Computed values

Calculations on substitutional N on the O site (NO) in α-tellurium dioxide in P4₁2₁2 with DFT (r2SCAN) yield an unpaired electron count at charge +5 of 0.0, an unpaired electron count at charge +2 of 1, an unpaired electron count at charge +1 of 0.0 and an unpaired electron count at charge -1 of 0.0.
Calculations on W in an interstitial position (Wᵢ) in rhombohedral aluminum fluoride with DFT (r2SCAN) (remark: the spin is unsure; a lower state may be missing) yield an unpaired electron count at charge +5 of 1, an unpaired electron count at charge +4 of 2, an unpaired electron count at charge +3 of 3, an unpaired electron count at charge +2 of 2, an unpaired electron count at charge +1 of 1 and an unpaired electron count at charge 0 of 2.